Q: What does rev-vdW-DF2 give for adsorbed CN on the Si-terminated (112) surface of tetragonal MoSi2 (1.24 nm² cell) (remark: the surface itself rearranges; at best metastable in rev-vdW-DF2; may be far too high, as forms that rebuild the surface were set aside)?
A: The Φ at 14.5 adsorbates per nm² is 7.76 eV and the q_Bader per adsorbate (average, 14.5 nm⁻²) is -1.40 e.

Task: estimate the r2SCAN+rVV10 result for the clean Rh(111) surface with adsorbed methanol (coverage 1.01 per nm², intact) (remark: this method missed its lab check).
Answer: E_ads (negative for stable adsorption) -0.82 eV

Q: What does transition-state theory on ωB97M-V//r2SCAN+rVV10 give for the reaction OH* + FC6H4NH2 → C6H5FN* + H2O on amorphous HfO2 with 6.7×10¹⁴ OH/cm² (1.19 nm² cell, gas at 10 Pa) (remark: r2SCAN+rVV10 missed its lab check on sticking probabilities; a lower path may exist; one patch of a glass that a learned potential made)?
A: The E_a(from adsorbed state, 250 °C) in the Arrhenius rate law is 1.04 eV, the decadic logarithm of the rate coefficient in s⁻¹ for reaction out of the adsorbed state at 250 °C is 3.1, the decadic logarithm of the reverse reaction rate constant, k in s⁻¹, at 250 °C is 12.7 and the log10 of the reactive sticking coefficient at 250 °C is -5.8.

Q: What does PBEsol give for a large monolayer island on the (110) surface of Cu (space group Fm-3m) (unreconstructed, Wulff shape at 0 K from the step along [1-10], the step along [1-12] and the step along [001]) (remark: the same calculation in r2SCAN+rVV10 missed its lab check; not converged with the slab's thickness or the k-mesh; sensitive to numerical error, as the lowest step costs so little)?
A: The island aspect ratio (maximum width/minimum width) is 26.66, the total length of steps along [1-10], normalized to the island perimeter is 96 %, the total length of steps along [1-12], normalized to the island perimeter is 0.0 % and the total length of steps along [001], normalized to the island perimeter is 4 %.

Q: What does PBE0-D3(BJ)/SMD//B3LYP-D4 with no outer waters give for the aqueous equilibrium [Ru(H2O)6]³⁺ + CH4N2O ⇌ [Ru(CH4N2O)(H2O)5]³⁺ + H2O (ligand, in any protonation state: urea) (remark: the same calculation in ωB97M-V/SMD missed its lab check; the method's mean absolute error on like measurements is 8.8 log units)?
A: The log10 of the stability constant at 25 °C is 4.2.

Q: What does r2SCAN+rVV10//rev-vdW-DF2 give for H loss from CH2CC* to give CHCC* and H* on Si-terminated C49-TiSi2(021) (a axis shortest, b axis longest) (remark: not checked against measurements)?
A: The reaction energy with each species adsorbed separately is -0.24 eV.

Q: What does transition-state theory on r2SCAN+rVV10 give for one CO molecule in glassy Si4O5N2 (at one cell's bottleneck, in a ring of 6 Si, 3 N and 3 O atoms, centred 2.05 Å from the nearest atom of the undisturbed glass, closest contact O to O 2.47 Å) (remark: not checked against measurements; a learned potential made the glass; for the intact gas, which may also react with the glass; uncertain by an order of magnitude or more; a real film may be far more permeable)?
A: The log10 permeability coefficient (mol m⁻¹ s⁻¹ Pa⁻¹) for that cell at 25 °C, dilute gas is -37.6, the log10 permeability coefficient (mol m⁻¹ s⁻¹ Pa⁻¹) for that cell at 200 °C, dilute gas is -29.5, the log10 permeability coefficient (mol m⁻¹ s⁻¹ Pa⁻¹) for that cell at 400 °C, dilute gas is -25.3 and the log10 permeability coefficient (mol m⁻¹ s⁻¹ Pa⁻¹) for that cell at 900 °C, dilute gas is -21.0.

Q: What does r2SCAN give for polar orthorhombic (Pca21) Hf0.5Zr0.5O2 with Ba on 6.25% of the cation sites and compensating vacancies on 3.12% of the O sites ((001) film at +2% biaxial strain, one quasi-random Hf15Zr15Ba2O62 cell, single domain, axis 1 the long one and 3 along the polarization as counted from fluorite) (remark: not checked against measurements)?
A: The piezoelectric tensor element e33 is -2.19 C/m2, the piezoelectric tensor element e31 is -3.67 C/m2, the piezoelectric tensor element e32 is -2.79 C/m2, the piezoelectric tensor element e15 is -0.82 C/m2 and the piezoelectric tensor element e24 is 0.11 C/m2.

Q: What does LAK + Boltzmann transport with a constant relaxation time give for GeRuSc (space group P-62m) (r2SCAN structure) (remark: the same calculation in r2SCAN missed its lab check on Hall coefficients for a constant mean free path; the mean Hall coefficient's sign depends on the scattering that is assumed; so anisotropic that a polycrystal's value can lie far from the mean; numerically unsure, as it hardly conducts in one direction)?
A: The ordinary R_H at 295 K (H ∥ a, low-field limit, negative if electron-like) is 2.81 ×10⁻¹⁰ m³/C, the low-field ordinary R_H (295 K, H ∥ c) is 55.2 ×10⁻¹⁰ m³/C and the direction-averaged ordinary low-field Hall coefficient R_H at 295 K (negative for electrons) is 20.3 ×10⁻¹⁰ m³/C.

Task: estimate the HISS result for a missing Si atom (v_Si) in sinoite (N2OSi2) (net spin 0 μB at charge -2 and 1 μB at charge -3, in a metastable form at charge -3) (remark: a lower electronic state was found; the carrier changes its orbital on the way; one vibration describes it poorly; such barriers missed their lab check, and real ones can be far lower).
Answer: Marcus activation energy for electron capture by the defect in charge state -2 0.02 eV

Task: estimate the HSE06 result for Zn on Ti's site in cubic SrTiO3 (space group Pm-3m) (remark: the host's gap is unsure).
Answer: ε(+1/-2) − E_v 0.54 eV and E_c − ε(+1/-2) 2.79 eV

Task: estimate the optB88-vdW//rev-vdW-DF2 result for OH* → H* + O* on O-precovered Mo(110) (10.7 O atoms/nm²) (1.12 nm² cell) (remark: not checked against measurements; the layer rearranges into a lower form than its reference; the layer has a lower arrangement that the search missed).
Answer: reaction energy with each species adsorbed separately -0.47 eV

Q: What does r2SCAN give for an O atom (bonded to 4 In at 2.09 to 2.32 Å) in amorphous multicomponent oxide with In, Ga and Zn cations in a mole ratio of 10:1:1 (defect-free, quenched sample 2) (remark: such values missed their lab check; a learned potential made the glass)?
A: The ¹⁷O quadrupole coupling C_Q (eQV_zz/h) is 3.47 MHz and the EFG asymmetry parameter η is 0.24.

Task: estimate the r2SCAN+rVV10 result for a C atom (in C3H8ClOSi; bonded to 2 H and 2 C) of the adsorbed product of the step O-Si(nPr)Cl2* + H2O → O-Si(nPr)Cl(OH)* + HCl (earlier: Si(nPr)Cl3 binds at O-H and loses Cl as HCl) on α-cristobalite SiO2(101) with 4.9 single silanols per nm² (coverage 0.61 per nm²) (remark: the product may have lower forms).
Answer: bond length d(C-H) 1.09 Å, shortest C–C bond 1.52 Å, C-C bond length (max) 1.54 Å and height above the topmost non-hydrogen atom of the adsorbate-free surface 1.7 Å

Q: What does RPBE give for GeH4 on Ru(0001) bearing a (2×2) quarter layer of O at hcp sites (coverage 0.99 per nm², reacted: split into GeH3 (on Ru) and H (on Ru), 1 Ge-H bond opened) (remark: not checked against measurements)?
A: The ΔE_ads, reactive, from the gas phase (exothermic < 0) is -1.03 eV.

Q: What does transition-state theory on rev-vdW-DF2//r2SCAN+rVV10 give for the reaction AsH3(g) + H* → AsH2* + H2(g) (exchange with a surface group; the two bonds swap partners) at a surface Ge atom on H-covered Ge(111) (1.25 nm² cell) (remark: not checked against measurements)?
A: The log10 r (r in s⁻¹ per free site), from the gas phase at 1 Torr and 300 °C is -9.4, the log10 r (r in s⁻¹ per free site), from the gas phase at 1 Torr and 400 °C is -7.5 and the log10 r (r in s⁻¹ per free site), from the gas phase at 1 Torr and 500 °C is -6.1.

Q: What does DD-r2SCAN + one-dimensional multiphonon theory with HSE06 coupling give for a missing Si atom (v_Si) in 4H-CSi (on the hexagonal site of Si, net spin 2 μB at charge 0 and 3 μB at charge -1, in a metastable form at charge 0) (remark: may be a broken-symmetry spin state; other routes probably dominate; such values missed their lab check badly, and real capture can be far faster)?
A: The direct nonradiative multiphonon hole capture cross section at T = 300 K, initial charge state -1 is 1.4e-20 cm².

Q: What does r2SCAN on r2SCAN+rVV10 geometries give for an F atom (bonded to Al of the surface; F-surface Al 1.64 Å) of reacted MoF6 (split into F4Mo (on Al and O) and 2 × F (on Al)) on bare α-Al2O3(0001) (coverage 0.73 per nm²) (remark: other products may be lower)?
A: The F Bader charge (ground state) is -0.85 e, the Bader charge on F in the core-hole state, including the charge of the hole is 0.01 e and the Bader electrons gained by the adsorbate upon core-hole creation (overestimates the charge transfer) is 0.15.

Task: estimate the PBEsol result for rutile TiO2 ((111) film at +2% biaxial strain, space group C2) (remark: not checked against measurements; functionals give different space groups).
Answer: energy cost of straining the stress-free cell 25.6 meV per formula unit and ½(σ_11 + σ_22) in the film plane (positive when tensile) 6.2 GPa

Task: estimate the LAK on r2SCAN geometries result for an O atom (bonded to 2 In and 2 Ga; 3.36 Å from the defect) at an O vacancy holding one H (charge +1; as H on metal; the missing O was bonded to 2 In and 2 Ga; nearest metals Ga at 1.8 Å, Ga at 2.0 Å, In at 2.3 Å, In at 2.4 Å and Ga at 3.4 Å) in amorphous multicomponent oxide with In, Ga and Zn cations in a mole ratio of 4:1:1 (remark: such values missed their lab check; a learned potential made the glass).
Answer: ¹⁷O quadrupole coupling C_Q (eQV_zz/h) 4.30 MHz

Q: What does r2SCAN+rVV10 with HSE06 band edges give for Cd on Sn's site in alpha-SnO (space group P4/nmm) (in the growth that favours it most, with chemical potentials relative to the elements of 0 eV for Cd and 0 eV for Sn) (remark: an unsure finite-size correction; not checked against measurements)?
A: The ΔE_f(q = -1) with the Fermi energy at the VBM is 0.99 eV and the ΔE_f(q = -2) with the Fermi energy at the VBM is 1.72 eV.

Q: What does PBE0-D3(BJ) give for the gas-phase reaction AlH2(NMe2) → AlH3 + MeN=CH2 (remark: not checked against measurements)?
A: The heat of reaction at 298 K (ΔH, negative if exothermic) is 200.8 kJ/mol and the entropy of reaction at 298 K and 1 bar is 155 J/(mol K).

Task: estimate the r2SCAN + Boltzmann transport with a constant mean free path result for PdSe6Ta2 (space group C2/m) (r2SCAN structure, axes b < c < a) (remark: not checked against measurements; without dispersion, so weakly bound layers or chains may lie too far apart).
Answer: relative resistivity change in a transverse magnetic field (orbital effect, averaged over three axes, B times mean free path of 100 T nm) 3.0 %, relative resistivity change in a transverse magnetic field (orbital effect, averaged over three axes, B times mean free path of 1000 T nm) 74 %, orbital LMR at B × MFP = 100 T nm (mean of three axes) 3.5 % and orbital LMR at B × MFP = 1000 T nm (mean of three axes) 76 %

Q: What does HSE06 (partly with r2SCAN force constants) + T-matrix and Boltzmann transport give for substitutional H on the N site (H_N) in GaN (neutral, H relaxed off the site, like an interstitial beside a vacancy, 1e20 defects/cm³, averaged over directions) (remark: the same calculation in r2SCAN missed its lab check; from a small supercell, whose images affect the defect strongly)?
A: The LTC at 300 K with the defect modelled solely by its mass difference ΔM is 234 W/mK and the LTC at 300 K with the defect modelled solely by changes in interatomic force constants is 78.3 W/mK.